{"formula": "TiN/Al0.67Sc0.33N/TiN stack in short circuit ((0001)-oriented wurtzite film, Ti-terminated (111) electrodes)", "case": "8 cation planes thick, ordered alloy with zigzag chains of the rarer cation, rock-salt TiN strained to fit the film, abrupt single-domain model, polarized from bottom to top, with one N vacancy in the layer of cation plane 6 from the bottom, one per 55 Å², neutral cell", "xc": "PBEsol on r2SCAN+rVV10 geometries", "remark": "not checked against measurements; the electrode is strained by up to 5.6%", "defect formation energy of the vacancy (chemical potential from N2 at 0 K, no correction applied) [eV]": 4.15}
{"formula": "a shorted capacitor of wurtzite Al0.67Sc0.33N (0001) between Al(111) electrodes", "case": "8 cation planes thick, ordered alloy with zigzag chains of the rarer cation, fcc Al strained to fit the film, abrupt single-domain model, polarized from bottom to top, with one N vacancy in the layer of cation plane 5 from the bottom, one per 55 Å², neutral cell", "xc": "PBEsol with a finer k-mesh on r2SCAN+rVV10 geometries", "remark": "not checked against measurements; an electrode reconstructed", "defect formation energy of the vacancy (chemical potential from N2 at 0 K, no correction applied) [eV]": 4.51}
{"formula": "short-circuited Ir(111)/wurtzite Al0.67Sc0.33N(0001)/Ir(111) capacitor", "case": "8 cation planes thick, ordered alloy with zigzag chains of the rarer cation, fcc Ir strained to fit the film, abrupt single-domain model, polarized from bottom to top, with one N vacancy in the outermost layer at the top interface, one per 55 Å², neutral cell", "xc": "r2SCAN+rVV10", "remark": "not checked against measurements", "defect formation energy of the vacancy (chemical potential from N2 at 0 K, no correction applied) [eV]": 2.38, "Bader electron transfer ΔN (defect → bottom-electrode atoms)": 0.06, "excess Bader electron count due to the defect, summed over the top electrode's own atoms": 1.41}
{"formula": "short-circuited Ir/o-Hf0.5Zr0.5O2/Ir heterostructure (polar Pca2_1 phase, all layers (111)-oriented)", "case": "6 cation planes thick, ordered alloy, fcc Ir strained to fit the film, abrupt single-domain model, polarization counted from cubic fluorite, polarized from bottom to top, with one O vacancy just above cation plane 5 from the bottom (by its place in the cubic fluorite), on a site that is threefold in the bulk, one per 45 Å², neutral cell", "xc": "PBEsol on r2SCAN+rVV10 geometries", "remark": "not checked against measurements; the vacancy moved to another sort of site, and these values are for that one", "defect formation energy of the vacancy (chemical potential from O2 at 0 K, no correction applied) [eV]": 3.10}
{"formula": "a shorted capacitor of wurtzite AlN (0001) between IrAl(110) electrodes", "case": "8 cation planes thick, CsCl-type IrAl strained to fit the film, abrupt single-domain model, polarized from bottom to top, with one N vacancy in the outermost layer at the bottom interface, one per 83 Å², neutral cell", "xc": "LDA on r2SCAN+rVV10 geometries", "remark": "not checked against measurements; the electrode is strained by up to 5.8%; an electrode reconstructed", "defect formation energy of the vacancy (chemical potential from N2 at 0 K, no correction applied) [eV]": 2.32}
{"formula": "IrO2/AlN/IrO2 stack in short circuit ((0001)-oriented wurtzite film, O-terminated (101) electrodes)", "case": "8 cation planes thick, rutile IrO2 strained to fit the film, single domain, polarized from bottom to top, with one N vacancy in the outermost layer at the bottom interface, one per 50 Å², neutral cell", "xc": "spin-polarized r2SCAN+rVV10 on geometries relaxed without spin", "remark": "not checked against measurements; an electrode reconstructed", "defect formation energy of the vacancy (chemical potential from N2 at 0 K, no correction applied) [eV]": 0.11}
{"formula": "a shorted capacitor of wurtzite Al0.67Sc0.33N (0001) between Pt(111) electrodes", "case": "8 cation planes thick, ordered alloy with zigzag chains of the rarer cation, fcc Pt strained to fit the film, abrupt single-domain model, polarized from bottom to top, with one N vacancy in the layer of cation plane 4 from the bottom, one per 55 Å², neutral cell", "xc": "LDA on r2SCAN+rVV10 geometries", "remark": "not checked against measurements", "defect formation energy of the vacancy (chemical potential from N2 at 0 K, no correction applied) [eV]": 4.09}